InGaZnO4 quenched into the amorphous state at 270 K ps⁻¹, Ga atom (neighbours O at 1.88, 1.89, 1.93, 1.93 and 2.06 Å; nearest metal Zn at 2.96 Å; 2.49 Å from the defect) at interstitial H (charge +1; as a hydroxyl; nearest metals Ga at 2.3 Å, In at 2.5 Å, Ga at 2.5 Å, Zn at 2.6 Å and Ga at 2.7 Å)
functional: LAK on r2SCAN geometries
remark: such values missed their lab check; a learned potential made the glass; the sign means little, as η is near 1
NQCC C_Q for Ga-71: 16.1 MHz
quadrupole asymmetry parameter η: 0.95

amorphous In-Ga-Zn oxide (In:Ga:Zn = 3:1:2), Ga atom (bonded to 5 O at 1.87 to 2.11 Å), defect-free, quenched sample 1
functional: r2SCAN
remark: such values missed their lab check; a learned potential made the glass
NQCC C_Q for Ga-71: -14.8 MHz
quadrupole asymmetry parameter η: 0.53

amorphous In-Ga-Zn-O (In:Ga:Zn = 2:1:1), Ga atom (bonded to 4 O at 1.83 to 1.91 Å), defect-free quenched configuration #6
functional: r2SCAN with semicore states
remark: such values missed their lab check; a learned potential made the glass
NQCC C_Q for Ga-71: -16.7 MHz

amorphous In-Ga oxide (In:Ga = 1:1), Ga atom (bonded to 5 O; 3.30 Å from the defect) at interstitial H (charge -1; as H on metal; nearest metals In at 1.8 Å, Ga at 2.1 Å, In at 2.3 Å, Ga at 3.3 Å and In at 3.4 Å)
functional: HSE06 on r2SCAN geometries
remark: such values missed their lab check; a learned potential made the glass; usually not the lowest form at this charge
NQCC C_Q for Ga-71: 17.3 MHz

amorphous In-Ga-Zn-O (In:Ga:Zn = 1:3:6), Ga atom (bonded to 4 O; 2.64 Å from the defect) at interstitial H (charge -1; as H on metal; nearest metals Ga at 1.7 Å, Zn at 1.8 Å, Ga at 2.2 Å, Ga at 2.6 Å and In at 3.5 Å)
functional: HSE06 on r2SCAN geometries
remark: such values missed their lab check; a learned potential made the glass; usually not the lowest form at this charge
NQCC C_Q for Ga-71: 16.6 MHz

amorphous In-Ga-Zn oxide (In:Ga:Zn = 1:3:2), Ga atom (bonded to 4 O; 3.97 Å from the defect) at an O vacancy holding one H (charge +1; as H on metal; the missing O was bonded to 2 Ga and 1 Zn; nearest metals Ga at 1.7 Å, Zn at 1.9 Å, Ga at 2.1 Å, Ga at 2.9 Å and In at 3.5 Å)
functional: LAK on r2SCAN geometries
remark: such values missed their lab check; a learned potential made the glass; the sign means little, as η is near 1
NQCC C_Q for Ga-71: -14.7 MHz

amorphous In-Ga-Zn oxide (In:Ga:Zn = 1:1:2), Ga atom (bonded to 5 O; 3.97 Å from the defect) at an O vacancy (charge +2; the missing O was bonded to 1 In, 1 Ga and 2 Zn; nearest metals Zn at 1.7 Å, In at 2.3 Å, Ga at 2.5 Å, Zn at 3.1 Å and Zn at 3.3 Å)
functional: LAK on r2SCAN geometries
remark: such values missed their lab check; a learned potential made the glass; includes a lasting rearrangement of the glass
NQCC C_Q for Ga-71: -11.1 MHz

glassy Ga2O3, Ga atom (bonded to 5 O at 1.87 to 2.06 Å), defect-free quenched configuration #1
functional: LAK on r2SCAN geometries
remark: such values missed their lab check; a learned potential made the glass
NQCC C_Q for Ga-71: -11.3 MHz

amorphous In-Ga-Zn-O (In:Ga:Zn = 1:2:1), Ga atom (bonded to 4 O; 3.29 Å from the defect) at interstitial H (charge -1; as H on metal; nearest metals Zn at 1.7 Å, Ga at 1.9 Å, Ga at 2.5 Å, Ga at 2.8 Å and Zn at 3.1 Å)
functional: HSE06 on r2SCAN geometries
remark: such values missed their lab check; a learned potential made the glass; usually not the lowest form at this charge; includes a lasting rearrangement of the glass
NQCC C_Q for Ga-71: -12.1 MHz